First-principles data

At the rev-vdW-DF2 level, SiH₃OH* → SiH₂OH* + H* on the Si-terminated tetragonal WSi₂(112) surface (remark: this method missed its lab check) shows an Ea from the adsorbed reactant of 0.37 eV and an ETS − E(gas-phase reactant) of -0.23 eV.
According to optB88-vdW//rev-vdW-DF2, the decomposition of adsorbed Al(acac)I into adsorbed AlI and adsorbed acetylacetonate on IrAl(110) with Al/Ir termination (acac: acetylacetonate) (remark: the same calculation in rev-vdW-DF2 missed its lab check; DFT didn't follow the whole path) has an Ea from the adsorbed reactant of 1.44 eV.
According to optB88-vdW//rev-vdW-DF2, MoNCl₂* decomposition to MoNCl* + Cl* over Mo/N-terminated β-Mo₂N(001) (remark: the same calculation in rev-vdW-DF2 missed its lab check) has an Ea from the adsorbed reactant of 0.39 eV.
According to rev-vdW-DF2, the ring opening of adsorbed cyclo[SiSiSi] to adsorbed SiSiSi on Ru(101̄5) (remark: this method missed its lab check; an adsorbate's atoms are at most weakly bonded to each other) has an Ea from the adsorbed reactant of 0.97 eV.
At the r2SCAN+rVV10//rev-vdW-DF2 level, OH* → H* + O* on Si-terminated Mo₅Si₃(110) (remark: the same calculation in rev-vdW-DF2 missed its lab check) shows an Ea from the adsorbed reactant of 1.05 eV.
At the optB88-vdW//rev-vdW-DF2 level, the reaction Rh(C2H4)2(acac)* → Rh(CH3C(O)CHC(CH2)O)(C2H4)2* + H* on Rh(111) (acac: acetylacetonate) (remark: the same calculation in rev-vdW-DF2 missed its lab check; it probably has a faster way to split) shows an Ea from the adsorbed reactant of 0.54 eV and an ETS − E(gas-phase reactant) of -1.94 eV.
At the optB88-vdW//rev-vdW-DF2 level, the reaction Ti(cyclo[CCHCHCHCHCH])* → Ti* + cyclo[CCHCHCHCHCH]* on Si-terminated C49-TiSi2(021) (axes a < c < b) (remark: the same calculation in rev-vdW-DF2 missed its lab check) shows an Ea from the adsorbed reactant of 1.95 eV.
At the r2SCAN+rVV10//rev-vdW-DF2 level, the surface reaction MoO₂Br₂_ads → MoOBr₂_ads + O_ads on Mo(110) with 3.6 × 10¹⁴ cm⁻² of preadsorbed Br (lateral cell area: 1.12 nm²) (remark: the same calculation in rev-vdW-DF2 missed its lab check on clean surfaces' barriers; the layer rearranges into a higher form than its reference, and a lower one may exist; it may split as it lands) shows an Ea from the adsorbed reactant of 0.82 eV.
At the rev-vdW-DF2 level, Al(C₂H₅)I(a) → Al(C₂H₅)(a) + I(a) on Al₃Sc(111)-Al/Sc (remark: this method missed its lab check) shows an Ea from the adsorbed reactant of 0.03 eV.
At the optB88-vdW//rev-vdW-DF2 level, the reaction Mo((CH3)3CN)* → Mo* + (CH3)3CN* on Mo/Si-terminated tetragonal MoSi2(110) (remark: the same calculation in rev-vdW-DF2 missed its lab check; the saddle is mainly another motion than the bond's breaking) shows an Ea from the adsorbed reactant of 0.31 eV.
According to r2SCAN+rVV10//rev-vdW-DF2, the splitting of an adsorbed Si₂H₆ molecule into 2 SiH₃ adspecies on Cu(111) (remark: the same calculation in rev-vdW-DF2 missed its lab check; an adsorbate has partly split; it probably has a faster way to split) has an Ea from the adsorbed reactant of 0.10 eV.
According to RPBE//rev-vdW-DF2, the reaction SiH3Br* → SiH2Br* + H* on W(110) (remark: it probably has a faster way to split) has an Ea from the adsorbed reactant of 0.02 eV and an ETS − E(gas-phase reactant) of -2.07 eV.
According to optB88-vdW//rev-vdW-DF2, the loss of one H atom from adsorbed N(CH₃)₃ to the Co(0001) surface, leaving CH₃N(CH₂)CH₃* and H* (remark: the same calculation in rev-vdW-DF2 missed its lab check) has an Ea from the adsorbed reactant of 0.95 eV and an ETS − E(gas-phase reactant) of -0.15 eV.
At the optB88-vdW//rev-vdW-DF2 level, the reaction Al(C2H5)3* → Al(C2H5)2* + C2H5* on Al-terminated θ-CuAl2(001) precovered with 4.1 C2H5 per nm² (1.46 nm² cell) (remark: the same calculation in rev-vdW-DF2 missed its lab check on clean surfaces' barriers; the surface itself rearranges; the layer rearranges into a higher form than its reference, and a lower one may exist; getting through the layer probably has a higher barrier) shows an Ea from the adsorbed reactant of 0.31 eV.
At the r2SCAN+rVV10//rev-vdW-DF2 level, Co(PF₃)₃* dissociation into Co(PF₃)₂* and PF₃* on the Al/Co-terminated CoAl(110) surface (remark: the same calculation in rev-vdW-DF2 missed its lab check; the program warned about an electronic state; the barrier may be far too high, as the path may not begin at the reactant's lowest pose; only an estimate, as no saddle converged; the slab's lower magnetic state isn't used) shows an Ea from the adsorbed reactant of 0.43 eV.
At the r2SCAN+rVV10//rev-vdW-DF2 level, the reaction Ni(tmeda)Cl* → Ni(tmeda)* + Cl* on Si-terminated NiSi2(111) (tmeda: tetramethylethylenediamine) (remark: the same calculation in rev-vdW-DF2 missed its lab check; the barrier may be far too high, as the path may not begin at the reactant's lowest pose) shows an Ea from the adsorbed reactant of 0.58 eV.
At the optB88-vdW//rev-vdW-DF2 level, the reaction Ti(HI)NI* → TiNI* + HI* on N/Ti-terminated TiN(100) (remark: the same calculation in rev-vdW-DF2 missed its lab check; the top lies below the separated reactants or products) shows an Ea from the adsorbed reactant of 0.39 eV.
According to r2SCAN+rVV10//rev-vdW-DF2, cyclo[CH(SiI₃)CHCHCHCH]* + * → cyclo[CH(SiI₂)CHCHCHCH]* + I* on NiSi(111) (Ni/Si-terminated) (remark: the same calculation in rev-vdW-DF2 missed its lab check) has an Ea from the adsorbed reactant of 0.42 eV and an ETS − E(gas-phase reactant) of -1.99 eV.
According to rev-vdW-DF2, C₂H₂* → CHC* + H* on the Si-terminated CoSi₂(111) surface (remark: this method missed its lab check) has an Ea from the adsorbed reactant of 1.73 eV and an ETS − E(gas-phase reactant) of -0.76 eV.
At the RPBE//rev-vdW-DF2 level, OH* → H* + O* on Ni-terminated δ-Ni₂Si(100) (b < a < c setting) shows an Ea from the adsorbed reactant of 1.28 eV.
At the r2SCAN+rVV10//rev-vdW-DF2 level, CO₂(a) → CO(a) + O(a) on the Ir(111) surface with a preadsorbed oxygen density of 5.8 atoms/nm² (lateral cell area: 1.03 nm²) (remark: the same calculation in rev-vdW-DF2 missed its lab check on clean surfaces' barriers; the barrier may be too high, as the path starts above the reactants' lowest state) shows an Ea from the adsorbed reactant of 0.88 eV, an activation energy of the reverse reaction from the separately adsorbed products of 1.32 eV, an ETS − E(gas-phase reactant) of 0.51 eV and a change in transition-state energy from the clean surface, with both energies relative to the gas of 0.35 eV.
According to r2SCAN+rVV10//rev-vdW-DF2, decomposition of surface-bound CHOH to HCO* and H* on Ru/Si-terminated CsCl-type RuSi (110) (remark: the same calculation in rev-vdW-DF2 missed its lab check) has an Ea from the adsorbed reactant of 0.67 eV.
According to RPBE//rev-vdW-DF2, CH₂NH* → CHNH* + H* on the Al-terminated Al₃Ta(110) surface has an Ea from the adsorbed reactant of 0.94 eV and an ETS − E(gas-phase reactant) of 0.14 eV.
According to optB88-vdW//rev-vdW-DF2, the reaction HI* → H* + I* on Si-terminated NbSi2(10-12) (remark: the same calculation in rev-vdW-DF2 missed its lab check; the surface itself rearranges) has an Ea from the adsorbed reactant of 0.10 eV and an ETS − E(gas-phase reactant) of -0.27 eV.
At the r2SCAN+rVV10//rev-vdW-DF2 level, bond cleavage in C₂H₂* yielding CHC* + H* on ε-TaN(101̄1) terminated by N atoms (remark: the same calculation in rev-vdW-DF2 missed its lab check) shows an Ea from the adsorbed reactant of 1.40 eV and an ETS − E(gas-phase reactant) of -2.56 eV.
According to r2SCAN+rVV10//rev-vdW-DF2, CCHCCHC* → CCHC* + CHC* on the Si-terminated TiSi(210) surface (b < c < a) (remark: the same calculation in rev-vdW-DF2 missed its lab check; the barrier may be too low, as DFT didn't follow the whole path) has an Ea from the adsorbed reactant of 1.31 eV.